DFT results

O vacancy near the amorphous Al₂O₃/amorphous In₃GaZn₂O₈ interface (z = 5.2 Å into a-Al₂O₃ (z = 0 at interface 1), bonding neighbors: 4 Al) was studied in hybrid DFT (HSE06) (remark: one site in one model; one charge is only metastable; a nearby site is lower; a lower state of another sort isn't counted; a lower structure may be missing; this method missed its lab check), where its defect level (+2/+1) above EV of a-In₃GaZn₂O₈ equals 3.89 eV, its (+2/+1) charge transition level below the CBM of amorphous In₃GaZn₂O₈ equals -1.62 eV, its defect level (+2/+1) above EV of a-Al₂O₃ equals 3.97 eV, its (+2/+1) charge transition level below the CBM of amorphous Al₂O₃ equals 1.46 eV, its defect level (+2/0) above EV of a-In₃GaZn₂O₈ equals 3.52 eV and its (+2/0) charge transition level below the CBM of amorphous In₃GaZn₂O₈ equals -1.26 eV.
Within hybrid DFT (HSE06), O vacancy near the amorphous HfO₂/amorphous In₃GaZn₂O₈ interface (0.5 angstroms inside the In₃GaZn₂O₈ (amorphous) from interface 2) (remark: one site in one model; one charge is only metastable; the glass itself may hold the carrier; the defect moves or rebonds away from this site; a lower structure may be missing; this method missed its lab check) is found to have a defect level (+2/0) above EV of a-In₃GaZn₂O₈ of 3.09 eV.